Calculated properties

* GeP4SnZn2 (No. 82): r2SCAN+rVV10 magnetization M 0.00 Bohr magnetons per atom
* half-Heusler BiNiY: r²SCAN magnetization M 0.00 Bohr magnetons per atom
* CuGaSTe (No. 9): r²SCAN highest principal lattice thermal conductivity (LTC) at room temperature from an r2SCAN phonon BTE calculation 9.17 W m-1 K-1
* CuCr2Te4 (Fd-3m): r²SCAN plasma frequency anisotropy ω_p,mid/ω_p,max along the principal axes 1, flat-surface solar absorptance 61 %, visible light transmission (VLT) at 10 nm film thickness 36 %, plasmonic quality factor −ε_1/ε_2 at 532 nm 0.00, R at 532 nm 39 %, polarised reflectance contrast ΔR at 532 nm 0 points
* Cd4Se3Te (No. 25): Boltzmann equation in r2SCAN+rVV10 ratio of coherence conductivity κ_c to total lattice thermal conductivity κ_L at room temperature (BTE with the r2SCAN functional) 3.14 %, ratio of largest to smallest principal lattice thermal conductivity at room temperature from the phonon Boltzmann equation at the r²SCAN level 1.12, lowest principal lattice thermal conductivity at room temperature from the phonon Boltzmann equation with r2SCAN force constants 3.48 W m-1 K-1, r2SCAN BTE mode-averaged phonon linewidth normalized by frequency at room temperature 2.98 %, average lattice thermal conductivity at room temperature (r2SCAN+rVV10) 3.76 W m-1 K-1
* Ga3La3Pt8 (No. 12): r²SCAN magnetization M 0.00 Bohr magnetons per atom
* Sc7Si2Te2 (Imm2): PBEsol, at 300 K with vibrations PBEsol volume at room temperature including vibrational effects 21.63 Å^3/atom
* Ruddlesden-Popper barium orthoplumbate: B3LYP ΔE_f -2.12 eV atom⁻¹
* Ba2ZnO3 (C2/c): HSE06, on the structure from r2SCAN ion-clamped dielectric constant from the HSE06 hybrid functional 3.79
* Cu2Fe2Ge4O13 (P21/m): r2SCAN+U shear modulus 47 GPa, elastic modulus (E) 122 GPa
* chalcopyrite As2MgSn: an optimally tuned hybrid (PBE-based) tuned amount of Fock exchange in the short range 27.1 %, Wannier function spread (tuning orbital) 3.12 Å²
* Cu2MgSe3SiTe (No. 8): r²SCAN volume per atom 23.3 Å^3/atom
* Bi4S3Te3 (No. 160): AMSET without the carriers' screening of phonons (r2SCAN's bands fitted to HSE06's, with spin-orbit coupling) AMSET hole drift mobility at T = 600 K 12 cm²/Vs, p-type PF_max (AMSET, 600 K) 2.0 μW/(cm K²), p-type Seebeck coefficient S (10¹⁹ cm⁻³, 600 K, AMSET) 35 uV/K, maximum p-type thermoelectric figure of merit at 600 K (assumed κ_L) 0.10, second-best-axis μ_p at 600 K computed with AMSET 16 cm²/Vs, polar optical phonon scattering rate of holes in the pure crystal at 600 K 181.4 per ps
* AgCdInS3 (No. 8): r2SCAN+rVV10 volume per atom 24.5 Å^3/atom
* InAl3P4 (P-43m): an optimally tuned hybrid (PBE-based) tuned amount of Fock exchange in the short range 25.3 %, Wannier function spread (tuning orbital) 3.26 Å²
* HgTe3Zn2 (No. 9): Boltzmann equation in r2SCAN+rVV10 ratio of coherence conductivity κ_c to total lattice thermal conductivity κ_L at room temperature (BTE with the r2SCAN functional) 6.10 %, ratio of largest to smallest principal lattice thermal conductivity at room temperature from the phonon Boltzmann equation at the r²SCAN level 1.27, lowest principal lattice thermal conductivity at room temperature from the phonon Boltzmann equation with r2SCAN force constants 1.46 W m-1 K-1, r2SCAN BTE mode-averaged phonon linewidth normalized by frequency at room temperature 2.41 %, Tr(κ_L)/3 at room temperature from DFT (r2SCAN) and the Boltzmann transport equation 1.67 W m-1 K-1, average κ_lat (r2SCAN+vdW, 300 K, grain size 20 nm) 0.640 W m-1 K-1